Simulation summary

When potassium lithium sulfate (KLiSO4) (Pna2_1) is calculated with r²SCAN shifted to the HSE06 gap, the refractive index at long wavelengths is 1.51, the electronic permittivity is 2.28, the refractive index at 589 nm is 1.52, the birefringence at long wavelengths is 0.004, the birefringence at 589 nm is 0.004 and the Abbe number is 86. In experiments on KLiSO4 (II, P63), the size of the birefringence is 0.0006 (at 546.1 nm). In experiments on KLiSO4 (hexagonal, P63), the refractive index is 1.4717 (at 589 nm, along c).
When LiScO2 (I41/amd) is calculated with r²SCAN shifted to the HSE06 gap, the refractive index at long wavelengths is 1.90, the electronic permittivity is 3.62, the refractive index at 589 nm is 1.93, the birefringence at long wavelengths is 0.008, the birefringence at 589 nm is 0.007 and the Abbe number is 43.
When RbAg2FeF8 (P-1) is calculated with r²SCAN+U shifted to the HSE06 gap, the refractive index at long wavelengths is 1.67, the electronic permittivity is 2.79, the refractive index at 589 nm is 1.73, the birefringence at long wavelengths is 0.235, the birefringence at 589 nm is 0.290 and the Abbe number is 12.
When Sr3Sc2Si3O12 (Ia-3d) is calculated with r²SCAN shifted to the HSE06 gap, the refractive index at long wavelengths is 1.77, the electronic permittivity is 3.14, the refractive index at 589 nm is 1.79, the Abbe number is 56, the onset of direct absorption at 1 per μm is 6.11 eV and the calculated onset above band gap is 0.60 eV.
We ran r²SCAN shifted to the HSE06 gap + SOC on BiInS2 (P3m1) and found that its refractive index at long wavelengths is 3.56, its electronic permittivity is 12.7, its refractive index at 589 nm is 4.39, its birefringence at long wavelengths is 0.019, its birefringence at 589 nm is 0.113 and its onset of direct absorption at 1 per μm is 1.07 eV.
We ran r²SCAN+rVV10 shifted to the HSE06 gap on C10H10F4N3NbO (Cc) and found that its refractive index at long wavelengths is 1.82, its electronic permittivity is 3.30, its refractive index at 589 nm is 1.88, its birefringence at long wavelengths is 0.188, its birefringence at 589 nm is 0.237 and its Abbe number is 15.
We ran r²SCAN shifted to the HSE06 gap on zinc pyroarsenate (Zn2As2O7) (C2/m) and found that its refractive index at long wavelengths is 1.81, its electronic permittivity is 3.26, its refractive index at 589 nm is 1.83, its birefringence at long wavelengths is 0.018, its birefringence at 589 nm is 0.017 and its Abbe number is 45.
When SrBiGaS4 (P2_1/m) is calculated with r²SCAN shifted to the HSE06 gap + SOC, the refractive index at long wavelengths is 2.73, the electronic permittivity is 7.45, the refractive index at 589 nm is 3.26, the birefringence at long wavelengths is 0.169, the birefringence at 589 nm is 0.008 and the onset of direct absorption at 1 per μm is 2.17 eV.
We ran r²SCAN+rVV10 shifted to the HSE06 gap on C14H32Gd2O28 (P-1) and found that its refractive index at long wavelengths is 1.60, its electronic permittivity is 2.55, its refractive index at 589 nm is 1.61, its birefringence at long wavelengths is 0.047, its birefringence at 589 nm is 0.050 and its Abbe number is 63.
When NiAs-type barium monoxide (P6_3/mmc) is calculated with r²SCAN shifted to the HSE06 gap, the refractive index at long wavelengths is 1.99, the electronic permittivity is 3.98, the refractive index at 589 nm is 2.04, the birefringence at long wavelengths is 0.005, the birefringence at 589 nm is 0.014 and the Abbe number is 27. When BaO (rock-salt, Fm-3m) is measured, the refractive index is 1.98 (at 589 nm). When BaO (rocksalt, Fm-3m) is measured, the electronic permittivity is 3.83.
We ran r²SCAN+U+rVV10 shifted to the HSE06 gap on NiFe2I6Br2 (P-3) and found that its refractive index at long wavelengths is 2.30, its electronic permittivity is 5.28, its refractive index at 589 nm is 2.86, its birefringence at long wavelengths is 0.070, its birefringence at 589 nm is 0.225 and its onset of direct absorption at 1 per μm is 2.19 eV.
When BaGe(AsO4)2 (C2/m) is calculated with r²SCAN shifted to the HSE06 gap, the refractive index at long wavelengths is 1.75, the electronic permittivity is 3.05, the refractive index at 589 nm is 1.77, the birefringence at long wavelengths is 0.049, the birefringence at 589 nm is 0.050 and the Abbe number is 53.
We ran r²SCAN shifted to the HSE06 gap on LiCdNbO4 (Cmcm) and found that its refractive index at long wavelengths is 1.93, its electronic permittivity is 3.72, its refractive index at 589 nm is 1.97, its birefringence at long wavelengths is 0.057, its birefringence at 589 nm is 0.059 and its Abbe number is 37.
When inverse spinel magnesium orthotitanate (Imma) is calculated with r²SCAN shifted to the HSE06 gap, the refractive index at long wavelengths is 1.94, the electronic permittivity is 3.78, the refractive index at 589 nm is 1.99, the birefringence at long wavelengths is 0.164, the birefringence at 589 nm is 0.184 and the Abbe number is 28. As measured, Mg2TiO4 (cubic, Fd-3m) has a refractive index of 1.959 (at 589 nm).
We ran r²SCAN+rVV10 shifted to the HSE06 gap on Rb2KLuCl6 (Fm-3m) and found that its refractive index at long wavelengths is 1.61, its electronic permittivity is 2.61, its refractive index at 589 nm is 1.63, its Abbe number is 44, its onset of direct absorption at 1 per μm is 6.41 eV and its calculated onset above band gap is 0.18 eV.
We ran r²SCAN shifted to the HSE06 gap on La3AlTiS7 (P6_3) and found that its refractive index at long wavelengths is 2.83, its electronic permittivity is 7.99, its refractive index at 589 nm is 2.42, its birefringence at long wavelengths is 0.871, its birefringence at 589 nm is 1.064 and its onset of direct absorption at 1 per μm is 1.30 eV.
We ran r²SCAN shifted to the HSE06 gap on Ba3ZrSn2O9 (P-3m1) and found that its refractive index at long wavelengths is 1.99, its electronic permittivity is 3.97, its refractive index at 589 nm is 2.03, its birefringence at long wavelengths is 0.001, its birefringence at 589 nm is 0.002 and its Abbe number is 40.
When PrMoO4Cl (P21/c) is calculated with r²SCAN shifted to the HSE06 gap, the refractive index at long wavelengths is 2.09, the electronic permittivity is 4.36, the refractive index at 589 nm is 2.14, the birefringence at long wavelengths is 0.033, the birefringence at 589 nm is 0.036 and the Abbe number is 27.
When Rb2BaSnTe4 (I-42m) is calculated with r²SCAN+rVV10 shifted to the HSE06 gap, the refractive index at long wavelengths is 2.49, the electronic permittivity is 6.19, the refractive index at 589 nm is 2.89, the birefringence at long wavelengths is 0.072, the birefringence at 589 nm is 0.084 and the onset of direct absorption at 1 per μm is 2.38 eV.
We ran r²SCAN shifted to the HSE06 gap + SOC on PaOSeI (R3m) and found that its refractive index at long wavelengths is 2.96, its electronic permittivity is 8.79, its refractive index at 589 nm is 3.42, its birefringence at long wavelengths is 0.187, its birefringence at 589 nm is 0.303 and its onset of direct absorption at 1 per μm is 1.27 eV.
We ran r²SCAN+rVV10 shifted to the HSE06 gap on KBiCl4 (C2/c) and found that its refractive index at long wavelengths is 1.83, its electronic permittivity is 3.36, its refractive index at 589 nm is 1.89, its birefringence at long wavelengths is 0.048, its birefringence at 589 nm is 0.050 and its Abbe number is 21.
When PuSBr (Pmmn) is calculated with r²SCAN+rVV10 shifted to the HSE06 gap, the refractive index at long wavelengths is 2.14, the electronic permittivity is 4.57, the refractive index at 589 nm is 2.23, the birefringence at long wavelengths is 0.150, the birefringence at 589 nm is 0.194 and the Abbe number is 14.
When CuAuS (Cmcm) is calculated with r²SCAN shifted to the HSE06 gap, the refractive index at long wavelengths is 2.99, the electronic permittivity is 8.92, the refractive index at 589 nm is 3.48, the birefringence at long wavelengths is 0.696, the birefringence at 589 nm is 0.927 and the onset of direct absorption at 1 per μm is 1.75 eV.
We ran r²SCAN shifted to the HSE06 gap on Ag2PtF8 (C2/m) and found that its refractive index at long wavelengths is 2.13, its electronic permittivity is 4.55, its refractive index at 589 nm is 2.98, its birefringence at long wavelengths is 0.305, its birefringence at 589 nm is 0.625 and its onset of direct absorption at 1 per μm is 2.18 eV.
When C7H13N3O3 (P-1) is calculated with r²SCAN+rVV10 shifted to the HSE06 gap, the refractive index at long wavelengths is 1.62, the electronic permittivity is 2.62, the refractive index at 589 nm is 1.63, the birefringence at long wavelengths is 0.088, the birefringence at 589 nm is 0.094 and the Abbe number is 56.
When SrAlTaO5 (C2/c) is calculated with r²SCAN shifted to the HSE06 gap, the refractive index at long wavelengths is 1.87, the electronic permittivity is 3.50, the refractive index at 589 nm is 1.90, the birefringence at long wavelengths is 0.021, the birefringence at 589 nm is 0.026 and the Abbe number is 39.
When vanadium diselenide (VSe2) (P-6m2) is calculated with r²SCAN+rVV10 shifted to the HSE06 gap, the refractive index at long wavelengths is 3.89, the electronic permittivity is 15.1, the refractive index at 589 nm is 4.12, the birefringence at long wavelengths is 0.753, the birefringence at 589 nm is 0.603 and the onset of direct absorption at 1 per μm is 0.89 eV.
We ran r²SCAN shifted to the HSE06 gap on Rb3TlCr2O8 (P-3m1) and found that its refractive index at long wavelengths is 1.96, its electronic permittivity is 3.83, its refractive index at 589 nm is 2.04, its birefringence at long wavelengths is 0.005, its birefringence at 589 nm is 0.008 and its Abbe number is 14.
We ran r²SCAN+U shifted to the HSE06 gap on FeGe(BO3)2 (P-1) and found that its refractive index at long wavelengths is 1.83, its electronic permittivity is 3.36, its refractive index at 589 nm is 1.85, its birefringence at long wavelengths is 0.087, its birefringence at 589 nm is 0.091 and its Abbe number is 52.
When Ba2InO3I (P4/nmm) is calculated with r²SCAN shifted to the HSE06 gap + SOC, the refractive index at long wavelengths is 2.04, the electronic permittivity is 4.15, the refractive index at 589 nm is 2.11, the birefringence at long wavelengths is 0.030, the birefringence at 589 nm is 0.047 and the onset of direct absorption at 1 per μm is 2.96 eV.
We ran r²SCAN shifted to the HSE06 gap + SOC on Li2TlBiCl6 (R-3) and found that its refractive index at long wavelengths is 1.93, its electronic permittivity is 3.71, its refractive index at 589 nm is 2.02, its birefringence at long wavelengths is 0.010, its birefringence at 589 nm is 0.015 and its Abbe number is 13.
When GeSi2As3 (C2/m) is calculated with r²SCAN+rVV10 shifted to the HSE06 gap, the refractive index at long wavelengths is 3.27, the electronic permittivity is 10.7, the refractive index at 589 nm is 3.86, the birefringence at long wavelengths is 0.157, the birefringence at 589 nm is 0.109 and the onset of direct absorption at 1 per μm is 1.91 eV.